Task: estimate the r2SCAN meta-GGA result for TiPt<sub>5</sub>Mg<sub>3</sub>Sr<sub>3</sub>O<sub>18</sub> (C2, #5).
Answer: ρ 6.53 g/cm³, signed distance to the hull of all other phases (positive above) 17 meV per atom and atomization energy per atom 5.08 eV per atom

Q: What does r2SCAN meta-GGA give for the (3-1-21) facet of Nb<sub>3</sub>PaO<sub>6</sub> (R-3, #148)?
A: The surface formation energy is 1.1 J/m2.

Q: What does r2SCAN meta-GGA give for CdCa<sub>2</sub>Te<sub>3</sub> (P-3m1, #164)?
A: The shear modulus μ is 21 GPa and the Young's modulus (Y) is 55 GPa.

Q: What does r2SCAN, from the Fermi surface give for InAu<sub>3</sub>Ag<sub>3</sub> (Cm, #8)?
A: The average plasma frequency is 7.44 eV.

Q: What does r2SCAN meta-GGA give for barium diazenide (C2/c, #15)?
A: The net magnetization is 0.0 Bohr magnetons per atom.

Task: estimate the r2SCAN meta-GGA result for ULi<sub>3</sub>O<sub>3</sub>N (C2/m, #12).
Answer: ρ 5.93 g/cm³ and atomization energy per atom 5.27 eV per atom

Task: estimate the DFT (PBEsol) result for CuLiAs (F-43m, #216).
Answer: formation energy per atom -0.3 eV per atom

Task: estimate the r2SCAN meta-GGA result for the (01-12) facet of HfMgS<sub>3</sub> (R3c, #161).
Answer: surface formation energy 0.7 J/m2

Q: What does HSE06 hybrid DFT give for VNa<sub>6</sub>PS<sub>8</sub> (P-4, #81)?
A: The calculated band gap E<sub>g</sub> is 2.5 eV.

Q: What does DFT (PBEsol) give for AlAg<sub>3</sub>BaSi (P-6m2, #187)?
A: The volume per atom is 21 Å^3/atom.

Task: estimate the r2SCAN+rVV10 result for the (110) facet of Bi<sub>4</sub>Ti (P4/mcc, #124).
Answer: workfunction 4.3 eV

Task: estimate the r2SCAN meta-GGA result for Sc<sub>2</sub>HgSe<sub>4</sub> (Fd-3m, #227).
Answer: ρ 5.58 g/cm³, signed distance to the hull of all other phases (positive above) 5 meV per atom and atomization energy per atom 4.14 eV per atom